Compound; Space group; System; Method; Result
RhSbSe4; -; P replacing Se (next to 1 Rh and 2 Sb) in a sheet, 1-in-24 replacement; SevenNet-0+D3(BJ) (machine-learned potential); substitution energy E_sub 0.7 eV
At2BrCl5; Cm; -; rVV10; mean atomic volume 32 Å^3/atom